[HSE12s] Hf2MnAu [P4/mmm], on the lattice of Hf2MoAu: lowest zone-centre optic mode frequency (negative when imaginary) = 82.94 cm-1